We ran PBEsol on elemental silicon (Si) (Ia-3, #206) and found that its total energy with respect to the diamond structure is 119.5 meV per atom. We ran WC on elemental tin (Sn) (P6_3/mmc, #194) (remark: doubtful: it includes the strain energy of another functional's geometry) and found that its total energy with respect to the diamond structure is 6.62 meV per atom. When carbon (C) (R-3m, #166) (R-3m configuration 2 prior to optimization) is calculated with LDA (remark: doubtful: it includes the strain energy of another functional's geometry), the total energy with respect to the diamond structure is 13.95 meV per atom.